Computed values

[GGA-PBEsol] sylvanite (AgAuTe4), neutral vacancy on the Te sublattice (VTe) (4-fold site), 24-atom cell, from the pure elements: formation energy = 1.22 eV